{"formula": "orthorhombic InTlNa2Cl4", "sg": "No. 74", "xc": "HSE06", "formation energy [eV per atom]": -1.40}
{"formula": "MnPtCoSn", "sg": "F-43m", "xc": "r2SCAN", "formation energy [eV per atom]": -0.40}
{"formula": "hexagonal Ru3Ge", "sg": "No. 194", "xc": "vdW-DF-cx", "remark": "doubtful: it includes the strain energy of another functional's geometry", "formation energy [eV per atom]": 0.13}
{"formula": "orthorhombic Sc4AsSe3", "sg": "No. 65", "xc": "r2SCAN+rVV10", "remark": "doubtful: it includes the strain energy of another functional's geometry", "formation energy [eV per atom]": -1.82}